Computed values

reaction N2H4* → 2 NH2* on Ru(10-15) precovered with 1.2 dmpd per nm², 1.69 nm² cell, dmpd: 2,4-dimethylpentadienyl / r2SCAN+rVV10//rev-vdW-DF2 (remark: the same calculation in rev-vdW-DF2 missed its lab check on clean surfaces' barriers) / E_TS − E_IS, with the adsorbed reactant as initial state 0.48 eV / transition-state energy relative to the separately adsorbed products 3.07 eV
one N2 molecule on free-standing monolayer h-BN with a four-atom pore (one N and its three nearest neighbours) whose 6 edge atoms are each terminated by one H / transition-state theory on r2SCAN+rVV10 (remark: not checked against measurements; rough, by a factor of ten or more; no tunnelling) / per-pore rate of crossing the membrane barrier as log₁₀(r/s⁻¹), from the free gas at 25 °C and 1 bar -18.5 / log10(prefactor/s⁻¹) for single-pore barrier crossing from the gas (p = 1 bar, T = 25 °C) 4.1 / per-pore rate of crossing the membrane barrier as log₁₀(r/s⁻¹), from the free gas at 400 °C and 1 bar -5.3 / log10(prefactor/s⁻¹) for single-pore barrier crossing from the gas (p = 1 bar, T = 400 °C) 4.7
alpha-quartz O2Si, C_O-As_Si, net spin 0 μB at charge -1 and 1 μB at charge -2, in a metastable form at charge -1 / HISS (remark: it has rearranged away from the named sites; one charge is never the lowest (negative U); the pair isn't bound at some charges; from an extrapolated curve; such values missed their lab check) / E_rel (q = -2, from the q = -1 geometry) 3.08 eV / S_HR in charge state -2, from the geometry of charge state -1 94
amorphous HfO2 with 6.7 F per nm², surface O atom (bonded to O and 3 Hf; 4.7 Å below the adsorbate-free surface's top heavy atom; one of 2 alike) beside reacted F2 (split into 2 × F (on Hf)), coverage 0.84 per nm² / r2SCAN ΔSCF on r2SCAN+rVV10 geometries (remark: its lab check passed, but had no case like this; one small patch, and a learned potential made the glass; the surface is metastable, as it has a lower form; other products may be lower; less sure, as electrons probably drifted into a level that the hole pulls down) / binding energy E_b of the oxygen 1s level with respect to the vacuum level of the surface without adsorbates (calibrated to one measured line) 538.08 eV / O 1s relative binding energy (substrate line set to zero) 2.45 eV / final-state (screening) contribution to the O 1s binding energy shift from the substrate line 0.10 eV
interfacial Nb in the Mo(110)/N-TaN(0001) coincidence interface (N-terminated TaN, WC structure type), substituting on the most compressed Mo site, one solute atom per 1.05 nm², matched at 15:14 surface cells, rotated by 0.4°, TaN strained by 1.4% and -0.7% / r2SCAN (remark: not checked against measurements; an idealized interface, with no sites tried inside the TaN) / segregation energy relative to a substitutional site in bulk Mo (negative = favorable segregation) -0.54 eV
o-Hf0.5Zr0.5O2 (Pca2₁, polar) with 3.12% of O sites vacant and uncompensated, clamped to the polar phase's (111) plane at +2% biaxial strain, in its own lowest orientation, one quasi-random Hf16Zr16O62 cell / r2SCAN+rVV10 / volume per cation 34.16 Å³ / half the trace of the in-plane stress tensor (tensile positive) 6.8 GPa
a-In-Ga-O (cation ratio In:Ga = 1:2), Ga atom (bonded to 5 O; 2.86 Å from the defect) at an O vacancy holding one H (charge +1; as H on metal; the missing O was bonded to 3 Ga; nearest metals Ga at 1.9 Å, Ga at 1.9 Å, Ga at 2.6 Å, In at 3.2 Å and Ga at 3.3 Å) / r2SCAN (remark: such values missed their lab check; a learned potential made the glass) / nuclear quadrupole coupling constant C_Q of ⁷¹Ga 16.0 MHz / η_Q 0.47
amorphous HfO2 on monolayer WSe2, W atom (bonded to 1 H at 1.69 Å and 5 Se at 2.51 to 2.54 Å; bonded to the added H; 3.1 Å into the monolayer WSe2 from the other interface) at a Se vacancy with added 2 H (charge 0; 2.0 Å into the monolayer WSe2 from the interface) in a stack / HSE06 ΔSCF on HSE06+D3(BJ) geometries (remark: atoms' shifts narrowly missed their lab check; one small model of the interface) / W 4f CLS vs. the same atom with the defect absent -0.40 eV
extra Bi atom in porous organosilicate glass (SiCOH) with two methyl groups to three Si, mean over cells' lowest sites / DD-PBE0 on r2SCAN geometries (remark: not checked against measurements; the glass is a bond-switching model) / (2+/+) charge transition level above the VBM 3.47 eV / (+/0) charge transition level above the VBM 4.83 eV / (0/-) charge transition level above the VBM 8.15 eV
S3SeZn4 (P-43m, No. 215), Si_S, an ordered alloy / HSE06 / free-to-bound emission linewidth at 300 K (hole capture in charge state -1) 0.37 eV
(001)-oriented anatase TiO2 after surface hydroxylation (4.7 × 10¹⁴ terminal OH groups/cm²), surface O atom (bonded to 2 H and Ti; donating an H bond to O; 0.1 Å above the adsorbate-free surface's top heavy atom) beside reacted SiH2I2 (split into H2ISi (on O) and I (on Ti)), coverage 0.78 per nm² / r2SCAN on r2SCAN+rVV10 geometries (remark: the real surface's full reconstruction is left out; other products may be lower) / Bader charge on O in the ground state -1.29 e / Bader charge of O with the core hole (hole charge included) -0.95 e
gas-phase reaction Rh(acac)(COD) + CH3OH → RhH(CH3O)(acac)(COD), acac: acetylacetonate, cod: 1,5-cyclooctadiene / transition-state theory with Eckart tunneling on r2SCAN-D4//ωB97X-D3(BJ) (remark: the same calculation in ωB97M-V missed its lab check on rates; may be far slower at low pressure) / decadic logarithm of the reaction rate constant in cm³ per molecule per second at 100 °C in the high-pressure limit -32.6 / decadic logarithm of the reaction rate constant in cm³ per molecule per second at 200 °C in the high-pressure limit -28.9 / decadic logarithm of the reaction rate constant in cm³ per molecule per second at 300 °C in the high-pressure limit -26.4 / decadic logarithm of the reaction rate constant in cm³ per molecule per second at 400 °C in the high-pressure limit -24.7
a-In-Zn-O (cation ratio In:Zn = 1:3), Zn atom (with a share of the trapped electrons; neighbours O at 1.91, 2.03 and 2.17 Å; nearest metal Zn at 2.55 Å; 1.9 Å from the defect) at an O vacancy holding one H (charge -1; as H on metal; the missing O was bonded to 1 In and 3 Zn; nearest metals Zn at 1.9 Å, Zn at 2.1 Å, Zn at 2.1 Å, In at 2.2 Å and Zn at 3.1 Å) / r2SCAN (remark: such values missed their lab check; a learned potential made the glass; it may ionize in a larger cell; metals trap two of the electrons, and in HSE06 such forms are almost never as stable as charge +1) / C_Q(⁶⁷Zn) -23.8 MHz / η_Q 0.77
Co 5-atom cluster supported on TiN(111) with a complete NH layer occupying the next layer of N sites, unreacted with the surface / r2SCAN+rVV10 (remark: this method missed its lab check; rests on an intact structure that is metastable against reacting with the surface; an idealized termination; the flat form isn't level) / relative energy of the upright or heaped isomer with respect to the flat-lying isomer -0.99 eV
Tl-doped Si3Ge (P-4m2, 1.04% of Si sites substituted, 3.8×10²⁰ cm⁻³), ordered alloy, periodic array of neutral dopants, site beside 2 Si and 2 Ge, at the undoped r2SCAN lattice, site symmetry mm2 / r2SCAN (remark: the same calculation in HSE06 missed its lab check; another form is close in energy, and other methods may prefer it) / SOC-induced change in optical effective mass (undoped host, rigid bands, same hole concentration) 8 %
gaseous CuCp(N2), name: (cyclopentadienyl)(dinitrogen)copper / CCSD(T)//ωB97X-D3(BJ) (remark: not checked against measurements) / VIE 7.83 eV
Cu(100) clean surface, reaction H2 → H* + H* (dissociative adsorption), 1.01 nm² cell / r2SCAN+rVV10 (remark: not checked against measurements) / E_ads before reaction (negative = bound) -0.08 eV / reaction energy ΔE, separated reactants → product -0.64 eV
tetragonal GeO2, Mn_Ge, net spin 3 μB at charge 0 and 4 μB at charge -1 / HISS + one-dimensional multiphonon theory with HSE06 coupling (remark: such values missed their lab check badly, and real capture can be far faster) / direct MPE electron capture cross section at 300 K (initial charge 0) 1.5e-17 cm²
a-InGaZnO4 at a low density of 5.53 g/cm³, O atom (neighbours Ga at 1.86 Å (which has 4 O), Zn at 1.88 Å (4 O), Zn at 1.98 Å (4 O)), defect-free, quenched sample 5, 1 eV broadening, energy scale calibrated to ZnO's measured peak / r2SCAN with half a core hole (remark: not checked against measurements; a learned potential made the glass) / oxygen K-edge photoabsorption cross section at peak 1 of 3 1.18 Mb / O K-edge absorption cross section at the 2nd of 3 peaks 0.86 Mb / O K-edge XANES peak cross-section (peak 3 of 3) 0.55 Mb
a-In-Ga-O (cation ratio In:Ga = 2:1), O atom (neighbours Ga at 1.90 Å (which has 4 O), Ga at 1.90 Å (4 O), In at 2.08 Å (6 O); 2.56 Å from the defect) at an O vacancy holding one H (charge -1; as H on metal; the missing O was bonded to 1 In and 2 Ga; nearest metals Ga at 1.8 Å, Ga at 2.0 Å, In at 2.4 Å, Ga at 2.8 Å and In at 3.1 Å) / r2SCAN (remark: such values missed their lab check; a learned potential made the glass; it may ionize in a larger cell; metals trap two of the electrons, and in HSE06 such forms are almost never as stable as charge +1) / ¹⁷O quadrupolar coupling constant C_Q 5.06 MHz / η_Q 0.11
bixbyite-structure In2O3(111) surface hydroxylated with 3.4 bridge-bonded OH per nm², reaction O-H* + Sn(OMe)4 → O-Sn(OMe)3* + MeOH (first ligand exchange), 1.78 nm² cell / rev-vdW-DF2//r2SCAN+rVV10 (remark: not checked against measurements) / E_ads before reaction (negative = bound) -2.74 eV / energy of the separated products relative to the separated reactants -1.20 eV / ΔE_rxn from the separated reactants to the separated products, at the most favourable site found -1.45 eV / E(adsorbed products) − E(separated reactants), before desorption -1.95 eV / desorption energy of the volatile product 0.75 eV
wurtzite GaN (P63mc, No. 186), N_i-Ge_Ga, charge +1, spin 1/2, about C1 symmetry, nucleus: Ge with 4 N at 1.80 to 1.88 Å, part of the defect, 2.66 Å from the atom with the most spin / HSE06 (remark: the isotropic part lacks core polarization) / a_iso(⁷³Ge) -22.0 MHz / anisotropic ⁷³Ge hyperfine coupling constant b (A∥ = a + 2b) -2.66 MHz
MoP (P-6m2, No. 187), bound C–vacancy pair, with the vacancy on the Mo site, / r2SCAN (remark: not checked against measurements) / log10 of the vacancy concentration per host atom required to trap 50% of the C at 100 °C -23.7 / log10 of the vacancy concentration per host atom required to trap 50% of the C at 400 °C -13.1 / log10 of the vacancy concentration per host atom required to trap 50% of the C at 800 °C -8.2
polar orthorhombic Hf0.75Zr0.25O2 (space group 29) with a cation-site Ge fraction of 6.25%, stress-free, one quasi-random Hf23Zr7Ge2O64 cell, uniform polarization reversal through the tetragonal structure / r2SCAN (remark: the same calculation in r2SCAN+rVV10 missed its lab check; real films switch at far lower fields) / ideal coercive field from the steepest point of the switching energy profile, forward 9.3 MV/cm / intrinsic E_c from the steepest slope of the path (backward) 10.4 MV/cm